{"formula": "gas-phase reaction cyclo[CH(CH2CH3)CH2CH2CH2CH2CH2] → cyclo[CH(CH2)CH2CH2CH2CH2CH2] + CH3", "xc": "optB88-vdW//PBE0-D3(BJ)", "remark": "not checked against measurements", "molar enthalpy of reaction at 298 K [kJ/mol]": 357.2}
{"formula": "gas-phase insertion Co(tmeda)Cl2 + SiCl2 → Co(SiCl3)(tmeda)Cl", "case": "tmeda: tetramethylethylenediamine", "xc": "PBE0-D3(BJ)//ωB97X-D3(BJ)", "remark": "the same calculation in ωB97M-V missed its lab check on transition metals' reaction enthalpies", "enthalpy change from reactants to products at 298 K [kJ/mol]": -147.4}